Pt₂Al₃ [P3̄m1, no. 164], free-standing 0.49 nm diameter [2-1-10] nanowire, 5 atoms per repeat, as Al3Pt2; r²SCAN (remark: partly reconstructed from the ideal cut); mean change in bond length on relaxing from the ideal cut: -0.8 %; largest distance between nuclei across the wire: 3.4 Å
NbSi2 [P6222], free-standing 0.48 nm diameter [0001] nanowire, 8 atoms per repeat, as Nb3Si5; r²SCAN (remark: partly reconstructed from the ideal cut); mean change in bond length on relaxing from the ideal cut: -0.6 %; largest distance between nuclei across the wire: 3.7 Å